{"formula": "V5WRu4 intermetallic", "sg": "P4/mmm", "xc": "PBEsol", "remark": "without LO-TO splitting", "highest Γ-point phonon frequency [1/cm]": 293}